Simulation summary

Calculations on orthorhombic LaPt4In (Cmmm) with AM05 yield a density of states within about 0.2 eV of the Fermi level of 0.400 states/eV per atom.
With DFT-HSE06, we obtain for rhombohedral Hf4Mo (R-3m) a density of states within about 0.2 eV of the Fermi level of 0.530 states/eV per atom.
With GFN1-xTB (tight binding), we obtain for rhombohedral Si2C3 (R3m) (pressurized to 6 GPa) (remark: doubtful: it relaxed to a cell whose proportions differ from the given one's by over 8%) a density of states within about 0.2 eV of the Fermi level of 0.109 states/eV per atom.
With DFT (LDA), we obtain for monoclinic HfSnS4 (C2/m) ((100) in-plane biaxial strain of +1.5%) a density of states within about 0.2 eV of the Fermi level of 0.112 states/eV per atom.
With r²SCAN+rVV10, we obtain for trigonal Sn2PtTe6 (P-3m1) (biaxially strained by -3.6% in the (10-10) plane, cell otherwise fixed) a density of states within about 0.2 eV of the Fermi level of 0.402 states/eV per atom and a mean in-plane stress, positive in tension of -3.604 GPa.
Calculations on SrInSn4 (Immm) with WC yield a density of states within about 0.2 eV of the Fermi level of 0.413 states/eV per atom.
With DFT-PBEsol, we obtain for tetragonal YTiZrIr2 (I-4m2) a density of states within about 0.2 eV of the Fermi level of 0.856 states/eV per atom, a shear modulus (Hill average) of 33.65 GPa, a Young's modulus (Hill average) of 93.89 GPa, an elastic constant C11 of 181.3 GPa, an elastic constant C12 of 128.6 GPa and an elastic constant C13 of 126.9 GPa.
Calculations on rhombohedral Cd4GeTe5 (R-3m) (fixed Cd4SnTe5 cell) with DFT-r2SCAN yield a density of states within about 0.2 eV of the Fermi level of 0.226 states/eV per atom.
Calculations on orthorhombic Fe4Pt3Mn (Pmmm) with DFT-PBEsol yield a density of states within about 0.2 eV of the Fermi level of 0.998 states/eV per atom, a spin polarisation near the Fermi level of -23.62 %, a shear modulus (Hill average) of 72.73 GPa, a Young's modulus (Hill average) of 192.1 GPa, a largest spin moment on one atom of 3.051 μB and a Poisson's ratio (Hill average) of 0.320.
With LAK, we obtain for tetragonal Cu2Al (I4/mmm) (fixed Ni2Al cell) a density of states within about 0.2 eV of the Fermi level of 0.222 states/eV per atom and a mean Fermi velocity of 11.71 10⁵ m/s.
Calculations on RbPrSe2 (R-3m) (+0.8% biaxial strain in the (10-10) plane) with PBEsol+SOC yield a density of states within about 0.2 eV of the Fermi level of 2.143 states/eV per atom, a largest spin moment on one atom of 1.894 μB and a largest orbital moment on one atom, in size of 1.848 μB.
Calculations on hexagonal MoNi7 (P-6m2) with PBEsol+SOC yield a density of states within about 0.2 eV of the Fermi level of 1.173 states/eV per atom.